Calculated properties

[r2SCAN ΔSCF on r2SCAN+rVV10 geometries] OH-terminated amorphous Al2O3 (7.2 OH nm⁻²), surface Al atom (bonded to 4 O; 2.9 Å below the adsorbate-free surface's top heavy atom) beside reacted CF2 (turned into CH2F2O (with H2O from the slab, with no bond to the surface)), adsorbed at a surface density of 0.90 × 10¹⁴ per cm² (remark: its lab check passed, but had no case like this; one small patch, and a learned potential made the glass; the surface is metastable, as it has a lower form; its calibration, in a metal, may not carry over; other products may be lower): core-level Al 2p3/2 binding energy (from the vacuum level of the adsorbate-free surface, calibrated to one measured line) = 79.53 eV